{"compound": "Na2Se2", "space_group": "No. 194", "method": "HSE06 with spin–orbit coupling", "undoped Seebeck coefficient with scattering by density of states (600 K) [μV/K]": -1016}
{"compound": "KNa4Pd3F12", "space_group": "No. 204", "method": "r2SCAN", "spin wave stiffness [meV Å²]": 153, "exchange stiffness [pJ/m]": 0.22}
{"compound": "Cr2CoRu", "space_group": "Pmmm", "method": "r2SCAN", "spin wave stiffness [meV Å²]": 1470, "exchange stiffness [pJ/m]": 34}
{"compound": "rhombohedral Bi2Se3", "space_group": "R-3m", "method": "HSE06", "computed least direct gap [eV]": 1.27, "measured": "band gap 0.27 eV (tetradymite, 298 K)"}
{"compound": "Sc2TiS4", "space_group": "C2/m", "method": "r²SCAN shifted to the HSE06 gap", "direct absorption at 589 nm [per μm]": 45}
{"compound": "ordered Hf0.25Zr0.75O2", "space_group": "No. 121", "system": "antisite Zr on the Hf sublattice (Zr_Hf), under the most favorable growth conditions for the defect", "method": "r²SCAN with HSE06 band edges", "formation energy with Fermi level at valence band top (charge +2) [eV]": -2.47, "formation energy with Fermi level at valence band top (charge +1) [eV]": -0.77, "formation energy with Fermi level at valence band top (charge 0) [eV]": -0.07}
{"compound": "Cs4U3S10", "space_group": "No. 63", "method": "r²SCAN+rVV10", "band centre from the valence band top (filled shells, S 3p) [eV]": -1.84}
{"compound": "TeO3", "space_group": "No. 12", "method": "r²SCAN+rVV10", "rms displacement along one axis at 298 K (Te) [Å]": 0.078, "rms displacement along one axis at 298 K (O) [Å]": 0.094}